{"compound": "4H-SiC", "system": "vacant silicon site, 4H polytype, charge -3, spin 1/2, on the quasi-cubic site of Si, about Cs symmetry, nucleus: C with 4 Si at 1.88 to 1.91 Å, 2.91 Å from the atom with the most spin, mean of 2 alike", "method": "PBEsol on HSE06 geometries", "remark": "a mean over unlike nuclei or directions", "¹³C Fermi contact term a [MHz]": 12.3, "¹³C anisotropic hyperfine parameter b (A∥ = a + 2b) [MHz]": 4.45, "integrated spin magnetization in the atom's Voronoi volume [electrons]": 0.040}